Simulation summary

With r2SCAN+D3(BJ), we obtain for SnCdCu2Te2S2 (No. 42) an E_mix (ref. Cu2CdSnTe4 and Cu2CdSnS4, both I-42m) of 45.64 meV atom⁻¹.